Compound & System & Method & Remark & ΔE of dissociation at 0 K [eV] \\
\hline
gas-phase dissociation HfCp2(OMe)2⁻ → HfCp2(OMe) + OCH3⁻ & - & ωB97M-V//ωB97X-D3(BJ) & not checked against measurements; more diffuse functions might bind the anion more; the ion is at best metastable & 2.42 \\
gas-phase dissociation Si(NHMe)⁺ → Si⁺ + NHMe & - & ωB97M-V//ωB97X-D3(BJ) & not checked against measurements & 5.64 \\
the gas-phase dissociation SeH(OEt)⁺ → SeH⁺ + OEt & - & ωB97M-V//ωB97X-D3(BJ) & not checked against measurements; a structure keeps a stray imaginary mode; the ion is at best metastable & 3.31 \\
gas-phase dissociation BH3(SMe2)⁺ → BH2(SMe2)⁺ + H & - & ωB97M-V//ωB97X-D3(BJ) & not checked against measurements & 0.74 \\
gas-phase dissociation Mo(EtCp)2H2⁻ → Mo(EtCp)H2 + EtCp⁻ & - & ωB97M-V//ωB97X-D3(BJ) & not checked against measurements; the ion is at best metastable & 2.74 \\
the gas-phase dissociation Ti(NCO)4⁺ → Ti(NCO)3 + NCO⁺ & - & ωB97M-V//ωB97X-D3(BJ) & not checked against measurements & 4.97 \\
the gas-phase dissociation ZnCl(Me-amd)⁺ → ZnCl⁺ + Me-amd & Me-amd: N,N'-dimethylacetamidinato & ωB97M-V//ωB97X-D3(BJ) & not checked against measurements & 4.75 \\
O⁺ elimination from MoOClI⁺ in vacuum to yield MoClI & - & ωB97M-V//ωB97X-D3(BJ) & not checked against measurements & 11.19 \\
gas-phase dissociation HfF4(NMe3)⁺ (in loosely held pieces) → HfF3(NMe3)⁺ + F & - & ωB97M-V//ωB97X-D3(BJ) & not checked against measurements & 3.62 \\
gas-phase dissociation Rh(NMe2)⁺ → Rh + NMe2⁺ & - & ωB97M-V//ωB97X-D3(BJ) & not checked against measurements; a ground state's spin is unsure; an atom's spin-orbit lowering may be too small; the ion is taken intact, though it has a lower isomer & 4.39 \\
the gas-phase dissociation Ta(NMe2)2⁻ → Ta(NMe2)⁻ + NMe2 & - & ωB97M-V//ωB97X-D3(BJ) & not checked against measurements & 3.81 \\
gas-phase dissociation BCl(OMe)⁺ → B(OMe) + Cl⁺ & - & ωB97M-V//ωB97X-D3(BJ) & not checked against measurements & 9.58 \\
the gas-phase dissociation NbO⁺ → Nb + O⁺ & - & ωB97M-V//ωB97X-D3(BJ) & not checked against measurements & 14.19 \\
the gas-phase dissociation CCl4⁺ (in loosely held pieces) → CCl3 + Cl⁺ & - & ωB97M-V//ωB97X-D3(BJ) & not checked against measurements & 5.17 \\
the gas-phase dissociation InH2(OMe)⁻ → InH(OMe)⁻ + H & - & ωB97M-V//ωB97X-D3(BJ) & not checked against measurements & 1.81 \\
gas-phase dissociation Hf(iPr)Cl3⁻ → Hf(iPr)Cl2 + Cl⁻ & - & ωB97M-V//ωB97X-D3(BJ) & not checked against measurements & 2.69 \\
gas-phase dissociation Ti(vinyl)(OMe)3⁺ → Ti(vinyl)(OMe)2 + OCH3⁺ (rearranged) & - & ωB97M-V//ωB97X-D3(BJ) & not checked against measurements & 3.18 \\
dissociation of gaseous TiO(OH)⁻ into TiO and OH⁻ & - & ωB97M-V//ωB97X-D3(BJ) & not checked against measurements; a ground state's spin is unsure & 4.02 \\
gas-phase dissociation SnH2(SiH3)⁺ → SnH2⁺ (as loosely held pieces) + SiH3 & - & ωB97M-V//ωB97X-D3(BJ) & not checked against measurements & 2.33 \\
the gas-phase dissociation HfCp(NH2)3⁻ → Hf(NH2)3 + Cp⁻ & - & ωB97M-V//ωB97X-D3(BJ) & not checked against measurements; the ion is at best metastable & 1.79 \\
gas-phase dissociation MoCl(NCMe)⁺ → MoCl + MeCN⁺ & NCMe: acetonitrile & ωB97M-V//ωB97X-D3(BJ) & not checked against measurements; unsure, as CCSD(T) disagrees & 6.51 \\
gas-phase dissociation Zr(MeCp)(OMe)⁺ → Zr(MeCp)⁺ + OCH3 & - & ωB97M-V//ωB97X-D3(BJ) & not checked against measurements & 4.95 \\
gas-phase dissociation MeNH2⁺ → NHMe⁺ (rearranged) + H & parent molecule: methylamine & ωB97M-V//ωB97X-D3(BJ) & not checked against measurements & 1.21 \\
H⁺ elimination from CHFCl⁺ in vacuum to yield CFCl & - & ωB97M-V//ωB97X-D3(BJ) & not checked against measurements & 8.28 \\